Computed values

- lithium tantalum niobium oxide Li4Ta3NbO12 in R3: MACE-MPA-0+D3(BJ) (machine-learned potential) compression modulus 124 GPa
- SnGeSiN4 in P2_1/m: DFT-PBE ΔH_f -0.17 eV atom⁻¹
- In5PSb4 in R3m, Si_Sb defect (site 4 of 4), 1 in 12: PBEsol+D3(BJ) (remark: doubtful) density of states N(E) averaged over approximately E_F ± 0.4 eV 0.140 states/eV per atom
- Y2SeTe2 in Amm2: DFT-r2SCAN Hill-averaged shear modulus G_H 14.96 GPa, aggregate Young's modulus Y (VRH) 40.65 GPa, Poisson's ratio (Hill) 0.359, longitudinal wave speed c_L in a polycrystal 3.783 km s⁻¹, transverse wave speed c_T in a polycrystalline solid 1.775 km s⁻¹, Debye temperature derived from elastic moduli 180.5 K